Calculated properties

Formula; Space group; Case; Method; Remark; Result
amorphous Ga-Zn oxide (Ga:Zn = 5:1); -; "O atom (bonded to 3 Ga; 2.66 Å from the defect) at an O vacancy holding one H (charge +1; as H on metal; the missing O was bonded to 2 Ga and 1 Zn; nearest metals Ga at 1.8 Å, Ga at 2.2 Å, Zn at 2.4 Å, Ga at 2.9 Å and Ga at 3.1 Å)"; DFT-r2SCAN; "not checked against measurements; a learned potential made the glass; without the cell's charged background, about 0.2 eV higher per unit of positive charge; with the core hole its sign may differ"; "initial-state O 1s binding-energy shift (relative to its element's mean in the defect-free film) 0.68 eV; initial-state O 1s binding-energy shift (relative to the same atom without the defect) -0.01 eV"
ZnO; -; Os incorporated on the Zn sublattice, charge +3, spin 1/2, about Cs symmetry, nucleus: O with 1 Os at 1.85 Å and 3 Zn at 2.12 to 2.19 Å, 1.85 Å from the atom with the most spin, mean of 2 alike; PBEsol on HSE06 geometries; -; "isotropic ¹⁷O hyperfine coupling a -1.29 MHz; axial ¹⁷O hyperfine coupling b (A∥ = a + 2b) -5.88 MHz; quadrupole coupling eQVzz/h of ¹⁷O 5.63 MHz; net spin on the atom (in its Voronoi cell) 0.031 electrons"
bare Si(001) slab with the (2×1) reconstruction; -; band of the Sn-H stretch of SnH bonded to three Si (one mode per cell) at the reacting site after the step GeH4(g) → GeH3* + H* (at the two atoms of one dimer (bare Si and bare Sn)), A_cell = 2.4 nm²; rev-vdW-DF2; the product may have lower forms; harmonic wavenumber 1784 cm-1
monoclinic ZrO₂; P2₁/c; Rh incorporated on the Zr sublattice, charge -2, spin 1/2, about C1 symmetry, nucleus: O with 3 Zr at 2.11 to 2.23 Å and 1 Rh at 2.19 Å, 2.19 Å from the atom with the most spin; r2SCAN on HSE06 geometries; this charge is never the stable one; "quadrupole coupling eQVzz/h of ¹⁷O -2.52 MHz; net spin on the atom (in its Voronoi cell) 0.014 electrons"
diffusion of the pair of substitutional Ti and a vacancy on Ni sites in bulk MnP-type NiSi; -; -; DFT-r2SCAN; not checked against measurements; migration barrier 2.25 eV
1st TS of Al-As scission in AlAs wet etching (etchant H₃PO₄, water solvent, cluster model AlCl₂(H₂O)-AsH₂); -; "3 further explicit waters, etchant at 1 mol/L, a path on which the metal first binds the new group; at this point: H transfer"; B3LYP-D4/C-PCM; -; "Al-As distance (bond to the leaving group) 2.543 Å; magnitude of the imaginary frequency 983 cm-1"
adsorbed SiH₂CH₃ on the mixed Ru/Si-terminated (110) surface of CsCl-type RuSi with a precoverage of 14.4 Si atoms per nm²; -; lateral cell area: 0.97 nm²; optB88-vdW//rev-vdW-DF2; "the same calculation in rev-vdW-DF2 missed its lab check on clean surfaces; the surface itself rearranges"; "formation energy (against CH4(g), SiH4(g) and H2(g)) -0.34 eV; change in adsorption energy from the clean surface (positive if weaker) 0.71 eV"
Ge(100)-(2×1), with one H on each dimer atom; -; "band of the skeletal bend at N bonded to two C and Ge (mixed with the motion of the slab's own bonds; skeletal bend at Ge bonded to three Ge and N; the lower in wavenumber of 2 such; one mode per cell) at the reacting site after the step Ge-H* + Hf(NEtMe)4 → Ge-NEtMe* + HfH(NEtMe)3, 1.3 nm² cell"; r2SCAN+rVV10; "not checked against measurements; the product may have lower forms"; infrared intensity (per cell, field normal to the surface) 0.0 km/mol
β-Si₃N₄(0001) bearing 6.0 NH₂ groups and 6.0 NH groups per nm²; -; "reaction N-SiHCl2* + NH2 → N-SiHCl(NH2)* + Cl (ligand's substitution by a radical; following N-H* + SiHCl3 → N-SiHCl2* + HCl; the grafted Si is bonded to one NH of the surface), lateral cell area of 1.50 nm²"; HSE06-D3(BJ)//r2SCAN+rVV10 with a CCSD(T) cluster correction; not checked against measurements; reaction energy (from the separated reactants to the separated products) 0.04 eV
a single B adatom on Ti(0001); -; -; DFT-PBEsol; "not checked against measurements; the program warned about an electronic state; one such structure, met by chance"; adsorption energy from the free atom, once it has entered or rearranged the surface -7.089 eV
α-cristobalite SiO₂(101) surface with 4.9 single silanol groups per nm²; -; "band of the skeletal bend at Mo bonded to three N and O (mixed with the skeletal bend at N bonded to two C and Mo; 2 modes per cell) at the reacting site before the step O-Mo(NMe2)3* → O-MoH(NMe2)2* + MeN=CH2 (earlier: Mo(NMe2)4 binds at O-H and loses NMe2 as HNMe2), A_cell = 1.6 nm²"; DFT-PBEsol; "not checked against measurements; less sure, as it couples to atoms that were held; rough, from few k-points"; infrared intensity (per cell, summed over both in-plane directions) 60 km/mol
isolated Ta adatom on strained W(110) (in-plane ε_xx = ε_yy = −3%); -; -; r2SCAN+rVV10; this method missed its lab check on metal adatoms; adsorption energy from the free atom (negative if bound) -7.259 eV